With LC-ωPBE-D3(BJ)/SMD//B3LYP-D4 with no outer waters, we obtain for the aqueous conversion of [Ba(H2PO4)(H2O)8]⁺ (tricapped trigonal prismatic, singlet, ligand bound by 1 phosphoryl O, protonated at phosphoryl O ×2) to [Ba(H2PO4)(H2O)8]⁺ (tricapped trigonal prismatic, singlet, ligand bound by 1 phosphoryl OH, protonated at coordinated phosphoryl O and phosphoryl O) (ligand, in any protonation state: phosphate) (remark: not checked against measurements) a ΔG°(25 °C) of -3.9 kJ mol⁻¹.
With ωB97M-V/SMD//B3LYP-D4 with no outer waters, we obtain for the aqueous conversion of [Co(C2H7NO)(H2O)4]³⁺ (octahedral, singlet, ligand bound by 1 alcohol OH and 1 amine N, protonated at coordinated alcohol O) to [Co(C2H7NO)(H2O)5]³⁺ (octahedral, quintet, ligand bound by 1 alcohol O, protonated at amine N) (balanced by liquid water; ligand, in any protonation state: ethanolamine) (remark: not checked against measurements) a ΔG°(25 °C) of 22.3 kJ mol⁻¹.
With ωB97M-V/SMD//B3LYP-D4 with 12 explicit outer waters and a learned potential's vibrations, we obtain for the aqueous conversion of [GeF(OH)3(H2O)] (trigonal bipyramidal, singlet) to [GeF(OH)3] (tetrahedral, singlet) (balanced by liquid water) (remark: not checked against measurements; unsure by about 10 kJ/mol) a ΔG°(25 °C) of 16.0 kJ mol⁻¹.
Calculations on the aqueous conversion of [Cu(C3H4N2)(OH)] (linear, singlet, ligand bound by 1 ring N, protonated at ring N) to [Cu(C3H3N2)(H2O)2] (T-shaped, singlet, ligand bound by 1 ring N) (balanced by liquid water; ligand, in any protonation state: imidazole) with ωB97M-V/SMD//B3LYP-D4 with no outer waters (remark: not checked against measurements) yield a ΔG°(25 °C) of 32.7 kJ mol⁻¹.
With ωB97M-V/SMD//B3LYP-D4 with no outer waters, we obtain for the aqueous conversion of [SiF4(OH)]⁻ (trigonal bipyramidal, singlet) to [SiF4(OH)(H2O)]⁻ (octahedral, singlet) (balanced by liquid water) (remark: not checked against measurements) a ΔG°(25 °C) of 28.2 kJ mol⁻¹.
With r2SCAN-D4/SMD//B3LYP-D4 with no outer waters, we obtain for the aqueous conversion of [Bi(C2O4)(H2O)6]⁺ (square antiprismatic, singlet, ligand bound by 2 carboxyl O) to [Bi(C2O4)(H2O)5]⁺ (pentagonal bipyramidal, singlet, ligand bound by 2 carboxyl O) (balanced by liquid water; ligand, in any protonation state: oxalate) (remark: not checked against measurements) a ΔG°(25 °C) of -2.1 kJ mol⁻¹.
With LC-ωPBE-D3(BJ)/SMD//B3LYP-D4 with no outer waters, we obtain for the aqueous conversion of [Cu(C2O4)(H2O)]⁻ (distorted T-shaped, singlet, ligand bound by 2 carboxyl O) to [Cu(C2O4)(H2O)2]⁻ (T-shaped, singlet, ligand bound by 1 carboxyl O) (balanced by liquid water; ligand, in any protonation state: oxalate) (remark: not checked against measurements) a ΔG°(25 °C) of 26.3 kJ mol⁻¹.
Calculations on the aqueous conversion of [WO(C4H4O5)(OH)2] (distorted octahedral, singlet, ligand bound by 1 alcohol O and 2 carboxyl O, protonated at carboxyl O) to [WO(C4H4O5)(OH)2(H2O)] (octahedral, singlet, ligand bound by 1 alcohol O and 1 carboxyl O, protonated at carboxyl O) (balanced by liquid water; ligand, in any protonation state: L-malate) with LC-ωPBE-D3(BJ)/SMD//B3LYP-D4 with no outer waters (remark: not checked against measurements) yield a ΔG°(25 °C) of 9.1 kJ mol⁻¹.
Calculations on the aqueous conversion of [CrF2(H2O)3] (square pyramidal, quintet) to [CrF2(H2O)2] (square planar, quintet) (balanced by liquid water) with ωB97M-V/SMD//B3LYP-D4 with no outer waters (remark: not checked against measurements) yield a ΔG°(25 °C) of -0.1 kJ mol⁻¹.
With r2SCAN-D4/SMD//B3LYP-D4 with no outer waters, we obtain for the aqueous conversion of [In(C6H4NO2)(H2O)4]²⁺ (octahedral, singlet, ligand bound by 1 carboxyl O and 1 ring N) to [In(C6H4NO2)(H2O)5]²⁺ (capped trigonal prismatic, singlet, ligand bound by 1 carboxyl O and 1 ring N) (balanced by liquid water; ligand, in any protonation state: picolinate) (remark: not checked against measurements) a ΔG°(25 °C) of 6.7 kJ mol⁻¹.
With LC-ωPBE-D3(BJ)/SMD//B3LYP-D4 with no outer waters, we obtain for the aqueous conversion of [NbO(C2H6O7P2)(OH)(H2O)2] (distorted octahedral, singlet, ligand bound by 2 phosphoryl O, protonated at alcohol O and phosphoryl O ×2) to [NbO(C2H6O7P2)(OH)(H2O)] (octahedral, singlet, ligand bound by 1 alcohol OH and 2 phosphoryl O, protonated at coordinated alcohol O and phosphoryl O ×2) (balanced by liquid water; ligand, in any protonation state: 1-hydroxyethane-1,1-diphosphonate) (remark: not checked against measurements) a ΔG°(25 °C) of 5.8 kJ mol⁻¹.
With PBE0-D3(BJ)/SMD//B3LYP-D4 with no outer waters, we obtain for the aqueous conversion of [Cu(NH2OH)(H2O)3]⁺ (roughly seesaw, singlet, ligand bound by 1 amine N, protonated at O on N) to [Cu(NH2OH)(H2O)2]⁺ (T-shaped, singlet, ligand bound by 1 amine N, protonated at O on N) (balanced by liquid water; ligand, in any protonation state: hydroxylamine) (remark: not checked against measurements) a ΔG°(25 °C) of -6.3 kJ mol⁻¹.
With ωB97M-V/SMD//B3LYP-D4 with no outer waters, we obtain for the aqueous conversion of [Cu(C2H4NO2)(H2O)] (distorted T-shaped, singlet, ligand bound by 1 amine N and 1 carboxyl O) to [Cu(C2H4NO2)(H2O)2] (T-shaped, singlet, ligand bound by 1 amine N) (balanced by liquid water; ligand, in any protonation state: glycinate) (remark: not checked against measurements) a ΔG°(25 °C) of 17.0 kJ mol⁻¹.
Calculations on the aqueous conversion of [Ta(NO2)(OH)4(H2O)] (distorted octahedral, singlet, ligand bound by 1 O) to [Ta(NO2)(OH)4(H2O)] (pentagonal bipyramidal, singlet, ligand bound by 2 O) (ligand, in any protonation state: nitrite) with r2SCAN-D4/SMD//B3LYP-D4 with no outer waters (remark: not checked against measurements) yield a ΔG°(25 °C) of 2.9 kJ mol⁻¹.
Calculations on the reaction [GeF<sub>4</sub>(OH)(H<sub>2</sub>O)]⁻ (octahedral, singlet) → [GeF<sub>4</sub>(OH)]⁻ (trigonal bipyramidal, singlet) in water (H₂O(l) used to balance the equation) with r2SCAN-D4/SMD//B3LYP-D4 with no outer waters (remark: not checked against measurements) yield a ΔG°(25 °C) of -0.9 kJ mol⁻¹.
With ωB97M-V/SMD//B3LYP-D4 with no outer waters, we obtain for the aqueous conversion of [Cr(C2H4O7P2)(H2O)4]⁻ (octahedral, quartet, ligand bound by 2 phosphoryl O, protonated at alcohol O) to [Cr(C2H5O7P2)(OH)(H2O)3]⁻ (octahedral, quartet, ligand bound by 2 phosphoryl O, protonated at alcohol O and phosphoryl O) (balanced by liquid water; ligand, in any protonation state: 1-hydroxyethane-1,1-diphosphonate) (remark: not checked against measurements) a ΔG°(25 °C) of -4.9 kJ mol⁻¹.
With LC-ωPBE-D3(BJ)/SMD//B3LYP-D4 with no outer waters, we obtain for the aqueous conversion of [NbOF4(H2O)]⁻ (distorted octahedral, singlet) to [NbOF4]⁻ (square pyramidal, singlet) (H₂O(l) used to balance the equation) (remark: not checked against measurements) a ΔG°(25 °C) of 5.0 kJ mol⁻¹.
With ωB97M-V/SMD//B3LYP-D4 with no outer waters, we obtain for the aqueous conversion of [Sc(HO2)(H2O)5]²⁺ (distorted pentagonal bipyramidal, singlet, ligand bound by 1 O and 1 OH, protonated at coordinated O) to [Sc(HO2)(H2O)6]²⁺ (dodecahedral, singlet, ligand bound by 1 O and 1 OH, protonated at coordinated O) (balanced by liquid water; ligand, in any protonation state: peroxide) (remark: not checked against measurements) a ΔG°(25 °C) of 13.5 kJ mol⁻¹.
With ωB97M-V/SMD//B3LYP-D4 with no outer waters, we obtain for the aqueous conversion of [Bi(C6H5O7)(H2O)4] (distorted capped trigonal prismatic, singlet, ligand bound by 1 alcohol O and 2 carboxyl O, protonated at carboxyl O) to [Bi(C6H5O7)(H2O)2] (square pyramidal, singlet, ligand bound by 1 alcohol O and 2 carboxyl O, protonated at carboxyl O) (balanced by liquid water; ligand, in any protonation state: citrate) (remark: not checked against measurements) a ΔG°(25 °C) of -10.3 kJ mol⁻¹.
Calculations on the aqueous conversion of [Cu(C2H2N3)(H2O)4]⁺ (square pyramidal, doublet, ligand bound by 1 ring N) to [Cu(C2H2N3)(H2O)5]⁺ (octahedral, doublet, ligand bound by 1 ring N) (balanced by liquid water; ligand, in any protonation state: 1,2,3-triazole) with PBE0-D3(BJ)/SMD//B3LYP-D4 with no outer waters (remark: not checked against measurements) yield a ΔG°(25 °C) of 3.6 kJ mol⁻¹.
Calculations on the aqueous conversion of [Cu(C2H3N3)(H2O)2]⁺ (distorted T-shaped, singlet, ligand bound by 1 ring N, protonated at ring N) to [Cu(C2H3N3)(H2O)]⁺ (linear, singlet, ligand bound by 1 ring N, protonated at ring N) (balanced by liquid water; ligand, in any protonation state: 1,2,4-triazole) with ωB97M-V/SMD//B3LYP-D4 with no outer waters (remark: not checked against measurements) yield a ΔG°(25 °C) of -1.8 kJ mol⁻¹.
Calculations on the aqueous conversion of [Fe(OH)2(H2O)4] (octahedral, quintet) to [Fe(OH)2(H2O)2] (tetrahedral, quintet) (H₂O(l) used to balance the equation) with ωB97M-V/SMD//B3LYP-D4 with 12 explicit outer waters and a learned potential's vibrations (remark: not checked against measurements; unsure by about 10 kJ/mol) yield a ΔG°(25 °C) of 22.0 kJ mol⁻¹.
Calculations on the aqueous conversion of [Hf(C2H5NO2)(OH)4(H2O)] (distorted octahedral, singlet, ligand bound by 1 carboxyl O, protonated at amine N) to [Hf(C2H4NO2)(OH)3(H2O)] (octahedral, singlet, ligand bound by 1 amine N and 1 carboxyl O) (balanced by liquid water; ligand, in any protonation state: glycinate) with LC-ωPBE-D3(BJ)/SMD//B3LYP-D4 with no outer waters (remark: not checked against measurements) yield a ΔG°(25 °C) of -21.9 kJ mol⁻¹.
With r2SCAN-D4/SMD//B3LYP-D4 with no outer waters, we obtain for the aqueous conversion of [Zn(CH3O3S)(H2O)5]⁺ (octahedral, singlet, ligand bound by 1 sulfuryl O) to [Zn(CH3O3S)(H2O)4]⁺ (trigonal bipyramidal, singlet, ligand bound by 1 sulfuryl O) (balanced by liquid water; ligand, in any protonation state: methanesulfonate) (remark: not checked against measurements) a ΔG°(25 °C) of 12.4 kJ mol⁻¹.